Q: What does CAM-B3LYP give for marcasite-type ruthenium diphosphide (Pnnm, No. 58) (geometry: r2SCAN)?
A: The calculated electronic band gap is 3.53 eV.
When it is measured, the optical gap is 0.8 eV (300 K, direct).